When Te substituting for S (site 2 of 3) in Mo5S3Se7 [Cm] (16.7% Te) is calculated with rVV10, the theoretical widest gap near the Fermi level is 0.793 eV and the theoretical gap between filled and empty levels is 0.793 eV.